First-principles data

| Crystal | Symmetry | Case | Method | Remark | Result |
|---|---|---|---|---|---|
| NiSi2 | Fm-3m | -2% biaxial strain in the (111) plane | DFT-PBE | doubtful | strain energy per atom 8.726 meV/atom |
| cubic NiPtSi | F-43m | - | DFT-r2SCAN | - | average DOS within approximately ±0.2 eV of the Fermi level 0.578 states/eV per atom; avg. Fermi velocity v_F 7.079 10⁵ m/s |
| cubic perovskite lead metastannate | - | - | MACE-MPA-0 (machine-learned potential) | - | Voigt–Reuss–Hill shear modulus 76.28 GPa; VRH Young's modulus 195.3 GPa; elastic modulus C11 258.2 GPa; elastic modulus C12 93.35 GPa; elastic modulus C44 72.43 GPa |
| cubic ZnNi4Zr | F-43m | uniaxial strain ε = -0.8% along [001] | DFT-PBEsol | - | average DOS within approximately ±0.2 eV of the Fermi level 0.615 states/eV per atom; strain energy per atom 0.493 meV/atom; uniaxial stress (tension positive) -1.317 GPa |